First-principles data

| Formula | Space group | Case | Functional | Remark | Result |
|---|---|---|---|---|---|
| diamond cubic Si | Fd-3m | vacancy of Si next to interstitial F, in its lowest form at each charge | DD-r²SCAN | - | transition level above valence band (+1/0) 0.33 eV; pressure coefficient of the transition level's height above the valence band (+1/0) -38 meV/GPa; pressure coefficient of the transition level's depth below the conduction band (+1/0) 21 meV/GPa |
| Hf0.5Zr0.5O2 (polar orthorhombic, No. 29) doped with Gd and Ta on 12.5% and 12.5% of the cation sites respectively | - | fully relaxed Hf12Zr12Gd4Ta4O64 supercell, one special quasi-random structure | DFT-HSE06 | not checked against measurements; 4f levels left out | theoretical band gap (counting any defect levels) 5.25 eV |
| As_Ti defect 1.0 Å beneath the Si-terminated (111) surface of C54-TiSi2 | - | unit cell with a < b < c, As leaves the site during geometry optimization | r²SCAN+rVV10 on rescaled rev-vdW-DF2 geometries | the same calculation in rev-vdW-DF2 missed its lab check on pure metals; the clean surface is partly reconstructed | substitution energy (As taken from gaseous AsH3 minus 3/2 H2, Ti returned to solid Ti) 1.47 eV; segregation energy (from the like site 4.7 Å deep, negative if this site is favored) -2.62 eV |
| gaseous SnEt2⁺ | - | doublet, cation of: diethyltin | ωB97X-D3(BJ) | - | zero-point energy 3.519 eV |